First-principles data

r²SCAN+rVV10 gives C4H5N3S (P21/c) an E_form of 0.1 eV atom⁻¹.
r²SCAN predicts that Ga3KRb (I4/mmm) has an E_form of -0.2 eV atom⁻¹.
r²SCAN predicts that VW (P21/m) has an E_form of -0.1 eV atom⁻¹.
r²SCAN gives Au2Ge (C2/m) an E_form of 0.1 eV atom⁻¹.
r²SCAN predicts that Au6MnMg5 (Immm) has an E_form of -0.6 eV atom⁻¹.
r²SCAN predicts that CuCaSrO2Cl2 (I4mm) has an E_form of -2.4 eV atom⁻¹.
r²SCAN gives MgLaCa2 (I4/mmm) an E_form of 0.0 eV atom⁻¹.
r²SCAN+rVV10 predicts that Zr2PSe2 (R-3m) has an E_form of -1.6 eV atom⁻¹.